PET-OMat-S (machine-learned potential) predicts that Ta5VC6 (P-3m1) has a minimum optical phonon frequency ω_min at the Γ point (imaginary modes negative) of 72.14 cm-1. DFT (r2SCAN) gives MgHfPtZn (F-43m) (biaxial ε∥ = -1.5%, (001) plane) a minimum optical phonon frequency ω_min at the Γ point (imaginary modes negative) of 97.09 cm-1. SevenNet-0 (machine-learned potential) gives MgCd2ZnSO3 (Pm) (-0.8% uniaxial strain parallel to [010]) a minimum optical phonon frequency ω_min at the Γ point (imaginary modes negative) of 57.13 cm-1. SevenNet-l3i5 (machine-learned potential) predicts that AlGa2NAs2 (Imm2) (+0.75% uniaxial strain along [100]) has a minimum optical phonon frequency ω_min at the Γ point (imaginary modes negative) of 68.53 cm-1. PET-OMAD-S+D3(BJ) (machine-learned potential) gives InGa4P3Sb2 (R3m) (+3% (0001) biaxial strain, out-of-plane dimension fixed) a minimum optical phonon frequency ω_min at the Γ point (imaginary modes negative) of 34.33 cm-1. hybrid DFT (HSE06) gives Mn2IrGe (P4/mmm) a minimum optical phonon frequency ω_min at the Γ point (imaginary modes negative) of 125.1 cm-1. DFT (r2SCAN) gives Ba3SrAu2O4I2 (Cm) a minimum optical phonon frequency ω_min at the Γ point (imaginary modes negative) of 41.24 cm-1, a direction-averaged optical dielectric constant of 3.845 and a zero-frequency electronic refractive index (directional average) of 1.961. hybrid DFT (HSE06) gives YMgZnAl (F-43m) (at 1.5 GPa) a minimum optical phonon frequency ω_min at the Γ point (imaginary modes negative) of 142.0 cm-1. DFT (PBEsol) gives ZrTa2GaC2 (P6_3mc) a minimum optical phonon frequency ω_min at the Γ point (imaginary modes negative) of 49.88 cm-1, a phonon-limited basal-plane resistivity at 300 K of 25.64 μΩ cm, a c-axis electron-phonon resistivity at 300 K of 37.66 μΩ cm, a total EPC strength λ of 0.338 and an electron mean free path at 300 K of 7.043 nm. DFT (PBEsol) predicts that Mg2Zr2Cd (I4/mmm) has a minimum optical phonon frequency ω_min at the Γ point (imaginary modes negative) of 96.51 cm-1. DFT (PBEsol) predicts that YRu2GeSi (I4mm) (biaxial ε∥ = +1%, (001) plane) has a minimum optical phonon frequency ω_min at the Γ point (imaginary modes negative) of 128.1 cm-1. DFT (PBEsol) gives Sc4Se3STe2 (C2) (+2% biaxial strain in the (010) plane, other dimensions held) a minimum optical phonon frequency ω_min at the Γ point (imaginary modes negative) of 28.96 cm-1. DFT (r2SCAN) gives Al2BAs3 (I-4m2) (biaxial ε∥ = -1.5%, (001) plane) a minimum optical phonon frequency ω_min at the Γ point (imaginary modes negative) of 92.20 cm-1, a mean κ_lat (T = 300 K) of 52.11 W/m·K, an in-plane (⊥ c) lattice thermal conductivity at 300 K of 58.62 W/m·K and a directionally averaged lattice thermal conductivity at 300 K without isotope scattering of 52.55 W/m·K. PET-OMat-S (machine-learned potential) predicts that Pt4Pd3Si (I4/mmm) ([110], [001] shear strain component = +3.38%) has a minimum optical phonon frequency ω_min at the Γ point (imaginary modes negative) of 61.67 cm-1. DFT (r2SCAN) predicts that Sr4MgO5 (I4/mmm) has a minimum optical phonon frequency ω_min at the Γ point (imaginary modes negative) of -234.9 cm-1, a direction-averaged optical dielectric constant of 3.522, a zero-frequency electronic refractive index (directional average) of 1.877 and an extraordinary minus ordinary refractive index of -0.002. PET-MAD-S 1.6 (machine-learned potential) predicts that La2C2P4ClF (Pm) has a minimum optical phonon frequency ω_min at the Γ point (imaginary modes negative) of 57.56 cm-1. DFT (PBEsol) gives ScNi2Si (P63/mmc) a minimum optical phonon frequency ω_min at the Γ point (imaginary modes negative) of 119.1 cm-1, a phonon-limited basal-plane resistivity at 300 K of 10.68 μΩ cm, a c-axis electron-phonon resistivity at 300 K of 33.45 μΩ cm, a total EPC strength λ of 0.276 and an electron mean free path at 300 K of 8.632 nm. DFT (PBEsol) predicts that SrCaAuSb (F-43m) has a minimum optical phonon frequency ω_min at the Γ point (imaginary modes negative) of 44.67 cm-1. hybrid DFT (HSE06) gives CsTlCaBrI3 (Imm2) a minimum optical phonon frequency ω_min at the Γ point (imaginary modes negative) of -31.44 cm-1. hybrid DFT (HSE06) gives Fe2PtPd (P4/mmm) a minimum optical phonon frequency ω_min at the Γ point (imaginary modes negative) of 125.8 cm-1. DFT (LDA) gives Ti2SiC (P4/mmm) (+1% uniaxial strain along [100], other dimensions held) a minimum optical phonon frequency ω_min at the Γ point (imaginary modes negative) of 45.72 cm-1. GFN1-xTB (tight binding) gives cobalt monosilicide (Pnma) (-0.5% uniaxial strain parallel to [010]) (remark: doubtful: it relaxed to a cell whose proportions differ from the given one's by over 8%) a minimum optical phonon frequency ω_min at the Γ point (imaginary modes negative) of 119.7 cm-1. DFT (PBEsol) predicts that ZrRuAl (P-62m) has a minimum optical phonon frequency ω_min at the Γ point (imaginary modes negative) of 120.4 cm-1, a phonon-limited basal-plane resistivity at 300 K of 78.51 μΩ cm, a c-axis electron-phonon resistivity at 300 K of 38.73 μΩ cm, a total EPC strength λ of 0.611 and an electron mean free path at 300 K of 3.106 nm. optB88-vdW predicts that 1T-HfS2 (P-3m1) (at 4 GPa) has a minimum optical phonon frequency ω_min at the Γ point (imaginary modes negative) of 161.3 cm-1. DFT (r2SCAN) gives Sr2Ca2SbBiO (I4mm) (-1% uniaxial strain parallel to [001]) a minimum optical phonon frequency ω_min at the Γ point (imaginary modes negative) of 65.74 cm-1. DFT (r2SCAN) predicts that Sr4SeTe3 (Cmmm) has a minimum optical phonon frequency ω_min at the Γ point (imaginary modes negative) of 53.57 cm-1. DFT (PBEsol) predicts that Ti3VC2Si2 (P3m1) has a minimum optical phonon frequency ω_min at the Γ point (imaginary modes negative) of 124.6 cm-1, a phonon-limited basal-plane resistivity at 300 K of 23.93 μΩ cm, a c-axis electron-phonon resistivity at 300 K of 34.49 μΩ cm and an electron mean free path at 300 K of 5.448 nm. hybrid DFT (HSE06) predicts that SrVF6 (R-3m) (biaxial ε∥ = +2%, (11-20) plane) has a minimum optical phonon frequency ω_min at the Γ point (imaginary modes negative) of 25.21 cm-1. r2SCAN+rVV10 gives Ge2Ga2Se5 (R3m) a minimum optical phonon frequency ω_min at the Γ point (imaginary modes negative) of -44.75 cm-1. BEEF-vdW predicts that InGa2P2As (I-4m2) has a minimum optical phonon frequency ω_min at the Γ point (imaginary modes negative) of 75.42 cm-1. MACE-MPA-0 (machine-learned potential) predicts that Sn2Si7C (R3m) has a minimum optical phonon frequency ω_min at the Γ point (imaginary modes negative) of 46.07 cm-1. DFT (PBEsol) predicts that Fe2IrZn (P4/mmm) has a minimum optical phonon frequency ω_min at the Γ point (imaginary modes negative) of 129.7 cm-1.